sodium silver tantalum selenide Na2AgTaSe4 (P-42m) by DFT-HSE06 -> calculated Eg 2.89 eV
uranium silicide U2Si (Cmcm), NSP calculation by DFT-r2SCAN -> calculated density 14.44 g/cc, cohesive energy (E_coh) 5.42 eV atom⁻¹, D(EF) 1.942 per eV per atom
CuPN2 (I-42d) by HSEsol -> calculated minimum direct band gap 3.66 eV, calculated density 5.42 g/cc
Pb2CdO2Cl2 (C2/m) by DFT-HSE06 -> calculated minimum direct band gap 3.50 eV
thallium lead tin fluoride Tl2PbSnF6 (P1) by r2SCAN+rVV10 -> calculated density 7.58 g/cc, energy relative to competing phases 25 meV per atom
Y3MgCo4 (Pmm2) by DFT-r2SCAN -> E_f -0.03 eV atom⁻¹
Mn2O3(OH) (P21) by r2SCAN+U+rVV10 -> E_f -1.73 eV atom⁻¹
Mn8Ni3Zn5 (Pm-3m) by DFT-r2SCAN -> E_f -0.17 eV atom⁻¹
nickel bismuth sulfide Ni3Bi2S2 (I213) by DFT-r2SCAN -> net spin moment 0.00 μB/atom
Rb2NbOBr5 (I4mm) by DFT-r2SCAN -> net spin moment 0.00 μB/atom
Hf2Ir6B (Fm-3m) by DFT-PBE -> calculated density 19.03 g/cc, energy relative to competing phases -129 meV per atom, cohesive energy (E_coh) 7.85 eV atom⁻¹, D(EF) 0.37 per eV per atom
lead tin fluoride Pb2SnF6 (P21) by DFT-PBEsol -> E_f -2.30 eV atom⁻¹